Calculated properties

KBa2O6I [R-3], neutral F interstitial, 30-atom cell, from the pure elements
functional: r2SCAN+rVV10
remark: doubtful: it includes the strain energy of another functional's geometry
defect formation enthalpy ΔHf: -0.66 eV

Ag3PtF7 [Cm], neutral Li interstitial, 33-atom cell, from the pure elements
functional: vdW-DF-C09
remark: doubtful: it includes the strain energy of another functional's geometry
defect formation enthalpy ΔHf: -2.43 eV

TiHf₅C₂N₄ [P3̄m1], neutral Vac_Hf defect (site 1 of 3), supercell size: 36 atoms, reference: pure elements
functional: MACE-MPA-0 (machine-learned potential)
defect formation enthalpy ΔHf: 4.92 eV

Pt₄La₂GeSi₃ [P4̄m2], neutral Vac_Pt defect (site 2 of 3), supercell size: 30 atoms, reference: pure elements
functional: r2SCAN+SOC
remark: doubtful: it includes the strain energy of another functional's geometry
defect formation enthalpy ΔHf: 1.82 eV

AlGaIn₄N₆ [R3], neutral Vac_In defect (site 2 of 2), supercell size: 24 atoms, reference: pure elements
functional: PBEsol
defect formation enthalpy ΔHf: 6.04 eV

ZnHgMg₂Te₄ [Pm], neutral Vac_Te defect (next to 1 Hg and 3 Mg), supercell size: 32 atoms, reference: pure elements
functional: PET-MAD-S 1.6 (machine-learned potential)
defect formation enthalpy ΔHf: 2.44 eV

SnSc₃N₂ [P6₃/mmc], neutral Sc_Sn defect, supercell size: 36 atoms, reference: pure elements
functional: LDA
remark: doubtful: it includes the strain energy of another functional's geometry
defect formation enthalpy ΔHf: 1.91 eV

Zn₂Pt₇Sr₃ [C2/m], neutral Znᵢ defect, supercell size: 48 atoms, reference: pure elements
functional: PET-MAD-S 1.6 (machine-learned potential)
defect formation enthalpy ΔHf: 2.92 eV

Sn₅Pd₂Mg₄ [P2/m], neutral Mgᵢ defect, supercell size: 33 atoms, reference: pure elements
functional: MS1
remark: doubtful: it includes the strain energy of another functional's geometry
defect formation enthalpy ΔHf: 0.78 eV

PtSbAs [P2₁3], neutral As_Pt defect, supercell size: 48 atoms, reference: pure elements
functional: PBEsol
defect formation enthalpy ΔHf: 2.58 eV

NiCo₅Mn₆ [Immm], neutral Vac_Mn defect (next to 7 Co and 1 Ni), supercell size: 24 atoms, reference: pure elements
functional: HSE06
remark: doubtful: it includes the strain energy of another functional's geometry
defect formation enthalpy ΔHf: -1.03 eV

SnGe₄SiN₈ [F4̄3m], neutral Sn_Ge defect, supercell size: 28 atoms, reference: pure elements
functional: r2SCAN
defect formation enthalpy ΔHf: 1.03 eV

Al₃GaCo₃ [R3̄m], neutral Ga_Co defect, supercell size: 28 atoms, reference: pure elements
functional: PBEsol
defect formation enthalpy ΔHf: 1.99 eV

Ga₄Au₃MgSr₂ [P4̄m2], neutral Vac_Au defect (5-fold site), supercell size: 30 atoms, reference: pure elements
functional: r2SCAN
remark: doubtful: it includes the strain energy of another functional's geometry
defect formation enthalpy ΔHf: 1.53 eV

Ga₂Cu₂Y [P4/nmm], neutral Ga_Cu defect (4-fold site), supercell size: 30 atoms, reference: pure elements
functional: r2SCAN
defect formation enthalpy ΔHf: -0.51 eV

Cd3Zn2SSe4 [Cm], neutral Zn interstitial, 30-atom cell, from the pure elements
functional: LDA
remark: doubtful: it includes the strain energy of another functional's geometry
defect formation enthalpy ΔHf: 1.73 eV

Ti₃SiGe₂ [P6₃/mmc], neutral Vac_Ti defect (next to 6 Ge), supercell size: 36 atoms, reference: pure elements
functional: PBEsol
defect formation enthalpy ΔHf: 3.02 eV

Sn5Ge6Si5 [P1], neutral Sn-on-Ge antisite (site 5 of 6), 32-atom cell, from the pure elements
functional: PBEsol
defect formation enthalpy ΔHf: 0.02 eV

SnNiFeO₄ [Imma], neutral Ni_Sn defect, supercell size: 28 atoms, reference: pure elements
functional: PBEsol
remark: doubtful: the run may have ended in a false, metastable or unconverged electronic or spin state
defect formation enthalpy ΔHf: 0.71 eV

BiSnBa₂O₆ [Fm3̄m], neutral Vac_Ba defect, supercell size: 40 atoms, reference: pure elements
functional: HSE06
remark: doubtful: it includes the strain energy of another functional's geometry
defect formation enthalpy ΔHf: 6.48 eV

Zn₆Au₃Ca₂ [P31m], neutral Vac_Au defect, supercell size: 33 atoms, reference: pure elements
functional: HSE06
remark: doubtful: it includes the strain energy of another functional's geometry
defect formation enthalpy ΔHf: 1.34 eV

ordered PbS₀.₆₂₅Se₀.₃₇₅ [P1̄], neutral Vac_S defect (site 2 of 3), supercell size: 32 atoms, reference: pure elements
functional: HSE06
remark: doubtful: it includes the strain energy of another functional's geometry
defect formation enthalpy ΔHf: 2.30 eV

Sc2TiGa9 [P4/mmm], neutral Ga vacancy (site 1 of 4), 24-atom cell, from the pure elements
functional: HSE06
remark: doubtful: it includes the strain energy of another functional's geometry
defect formation enthalpy ΔHf: 0.35 eV

CuY₃O [Cmcm], neutral Y_Cu defect, supercell size: 30 atoms, reference: pure elements
functional: BEEF-vdW
remark: doubtful: it includes the strain energy of another functional's geometry
defect formation enthalpy ΔHf: 2.34 eV

MoW₅Ta₆ [Immm], neutral Vac_Ta defect (next to 1 Mo and 7 W), supercell size: 24 atoms, reference: pure elements
functional: r2SCAN
defect formation enthalpy ΔHf: 5.14 eV

ordered HgSe₀.₅Te₀.₅ [R3m], neutral Te_Se defect (site 2 of 2), supercell size: 32 atoms, reference: pure elements
functional: PBEsol
defect formation enthalpy ΔHf: 0.11 eV

Ag₂PdCa₃ [P4/mmm], neutral Vac_Ag defect, supercell size: 24 atoms, reference: pure elements
functional: HSE06
remark: doubtful: it includes the strain energy of another functional's geometry
defect formation enthalpy ΔHf: 0.64 eV

Ag2PbGeS4 [Ama2], neutral Ag-on-Ge antisite, 32-atom cell, from the pure elements
functional: SCAN
remark: doubtful: it includes the strain energy of another functional's geometry
defect formation enthalpy ΔHf: 3.27 eV

AlRuTi₆C₄ [P6̄m2], neutral Ru_Ti defect (site 1 of 3), supercell size: 48 atoms, reference: pure elements
functional: PBEsol
defect formation enthalpy ΔHf: 1.08 eV

Sr4SnP [P4/mmm], neutral Sn-on-P antisite, 24-atom cell, from the pure elements
functional: TM
remark: doubtful: it includes the strain energy of another functional's geometry
defect formation enthalpy ΔHf: 0.96 eV

BiSc₄As₂ [P2₁/m], neutral Vac_Sc defect (8-fold site), supercell size: 28 atoms, reference: pure elements
functional: r2SCAN
defect formation enthalpy ΔHf: 2.21 eV

Nb₈CN₃ [P3̄m1], neutral Vac_N defect (site 1 of 2), supercell size: 48 atoms, reference: pure elements
functional: r2SCAN
defect formation enthalpy ΔHf: 3.41 eV